{"compound": "tetragonal SrPbTi2O6 (strontium lead titanium oxide)", "space_group": "P4/mmm, tetragonal", "method": "PBEsol", "lattice constant a [angstrom]": 3.908, "lattice constant c [angstrom]": 7.822, "density [g cm⁻³]": 6.765, "average distance from each atom to its closest neighbor [angstrom]": 2.111}